DFT results

1. Zr₂Rh₂InGa (Amm2, no. 38): PET-MAD-S 1.6 (machine-learned potential) energy of mixing from ZrRhGa and ZrRhIn in the P-6m2 structure 28.35 meV/atom
2. Zr₄Rh₄InGa₃ (Imm2, no. 44): LAK (remark: doubtful: it includes the strain energy of another functional's geometry) energy of mixing from ZrRhGa and ZrRhIn in the P-6m2 structure 4.938 meV/atom